DFT results

Calculations on monoclinic CuAlTeSe in Cc with an optimally tuned hybrid (PBE-based, with a spin-orbit correction) yield an offset of the lowest direct gap above the band gap, calculated with the optimally tuned hybrid of 0.00 eV.

With PBEsol, we obtain for orthorhombic Li₆Au in Cmcm an E_f of -0.20 eV/atom.

With r2SCAN's bands and phonons, by Fröhlich's formula, we obtain for 2H-YCuO₂ in P6₃/mmc a Fröhlich coupling constant α of the more strongly coupled carrier (r2SCAN phonons) of 3.9.

With an optimally tuned hybrid (PBE-based, with a spin-orbit correction), we obtain for orthorhombic LiInS₂ an offset of the lowest direct gap above the band gap, calculated with the optimally tuned hybrid of 0.00 eV.

Calculations on cubic Nd₂Pt₂O₇ in Fd3̄m with r2SCAN (remark: 4f moments left out) yield a net magnetic moment μ of 0.00 μB/atom.

Calculations on tetragonal Cu₂HgSiS₄ in I4̄2m with HSE06 yield a calculated direct gap Eg^dir of 1.57 eV and a calculated band gap in the presence of spin-orbit coupling of 1.55 eV.

With B3LYP, we obtain for tetragonal NaAlSe₂ in I4/mcm (remark: without LO-TO splitting) a highest optical phonon frequency at Γ of 405 cm-1.

With HSE06, we obtain for tetragonal BeCdGe₂As₄ in I4̄2m a mean free path above which phonons carry half of the heat at 300 K (Boltzmann transport, HSE06) of 242.5 nm, a fractional four-phonon scattering rate Γ4/Γ_tot of heat-carrying phonons at 300 K from the HSE06 Boltzmann transport equation (BTE) of 9.9 % and an increase in lattice thermal conductivity on isotopic purification at 300 K (HSE06) of 3.9 %.

With r2SCAN+rVV10, we obtain for hexagonal SiP₂O₇ in P6₃/m an incompressibility of 98 GPa.

Calculations on Ga4GeAs2Se in I-42m with phonons at Γ and the response to a field (r2SCAN+rVV10) yield a DC dielectric constant specified in the AMSET settings of 14.4 and an effective phonon energy for polar optical scattering of 30 meV.

With r2SCAN+rVV10, we obtain for monoclinic LiCrBr₄ in P2/c an E_exfol of 12.9 meV/Å^2.

Calculations on monoclinic Rb₂Sb₃Te₆ in C2/m with r2SCAN+rVV10 yield a modulus of rigidity of 12 GPa and an E-modulus of 30 GPa.

Calculations on chalcopyrite LiAlTe₂ with ensemble Monte Carlo (on r2SCAN's valleys corrected by HSE06) yield an electron drift velocity at 100 kV/cm of 0.63 10⁷ cm/s.

With r2SCAN, we obtain for a (101̄4)-oriented rhombohedral V₃MoO₆ surface in R3 an E_surf of 1.68 J/m².

With r2SCAN+U, we obtain for tetragonal NiTeO₄ in I4₁md a maximum magnetic moment on an individual atom of 1.69 μ_B, a volume magnetization μ0M of 0.00 T and an energy gain of the FM state over the most stable alternative spin configuration of -24 meV per magnetic atom.

With r2SCAN, we obtain for orthorhombic Ca₂HfO₄ in Pbam a degree of cancellation of the positive thermal expansivity contribution by negative-γ phonon modes at T = 300 K (r2SCAN meta-GGA) of 0.00 %, a mean linear thermal expansion coefficient at 300 K within the full quasi-harmonic approximation (r2SCAN) of 10.5 ×10⁻⁶ K⁻¹ and a r2SCAN thermal pressure coefficient between 300 and 1000 K of 4.46 MPa/K.

Calculations on trigonal Mn₂TiO₆ in P3̄1m (temperature: 300) with Boltzmann equation in PET-OMat, on a structure that the potential relaxed and DFT didn't yield a mean relative phonon linewidth at 300 K (BTE, machine-learning potential) of 1.60 %, a relative weight of the Wigner coherence term in κ_lat at 300 K (BTE with an ML interatomic potential) of 5.00 %, a Γ_4ph/Γ_total of heat-carrying modes (300 K, BTE, ML potential) of 10.0 % and a MLIP-BTE mean free path Λ50 at 50% thermal conductivity accumulation at 300 K of 15.4 nm.

Calculations on monoclinic CuPtTe₄ in P2/m with r2SCAN+rVV10 yield an E_f of -0.22 eV/atom.

Calculations on orthorhombic Bi₂GeO₅ in Cmc2₁ with r2SCAN+rVV10 yield an E_f of -1.59 eV/atom.

With Boltzmann equation in r2SCAN, we obtain for trigonal Na₆OTe₂ in P3̄m1 a coherence fraction κC/(κP + κC) at 300 K from r2SCAN BTE calculations of 20.77 %, a r2SCAN Boltzmann-transport lattice thermal conductivity anisotropy (highest/lowest direction) at 300 K of 1.27, a 300 K lattice thermal conductivity (LTC) in the lowest-κ direction from r2SCAN Boltzmann transport calculations of 0.93 W/(m·K), a ⟨Γ/ω⟩ (phonon BTE, r2SCAN, 300 K) of 6.41 %, a BTE-calculated mean phonon thermal conductivity κph at 300 K using the r²SCAN functional of 1.01 W/(m·K) and an average lattice thermal conductivity at 300 K for a grain size of 20 nm (r2SCAN) of 0.743 W/(m·K).

Calculations on a (201)-oriented monoclinic LiMn₃O₆ surface in Cm with r2SCAN (remark: may be polar) yield an E_surf of 0.90 J/m².

With DD-r2SCANH with spin-orbit coupling, we obtain for tetragonal Ba₃Ti₂O₇ in I4/mmm a calculated band gap of 3.90 eV.

With r2SCAN, we obtain for a (105)-oriented tetragonal Zr₄Cu₃ surface in I4/mmm an E_surf of 1.84 J/m².

With Boltzmann equation in the hybrid HSE06, we obtain for orthorhombic YGaN₂ in Pmc2₁ a wave-like tunneling fraction of κL at 300 K from the Boltzmann transport equation with HSE06 of 0.96 %, a lattice thermal conductivity anisotropy ratio κ_max/κ_min at 300 K (BTE, HSE06) of 1.67, a lowest directional lattice thermal conductivity at 300 K from the Boltzmann transport equation with HSE06 of 12.51 W/(m·K), an average fractional linewidth Γ/ω at T = 300 K from the HSE06 phonon BTE of 1.35 % and a κl,avg (HSE06, T = 300 K) of 18.1 W/(m·K).